Computed values

Task: estimate the PBEsol+D3(BJ) result for BiIn4Sb3 (space group #215) (remark: doubtful: it includes the strain energy of another functional's geometry).
Answer: InSb–InBi mixing energy (F-43m endmembers as reference) 3.483 meV atom⁻¹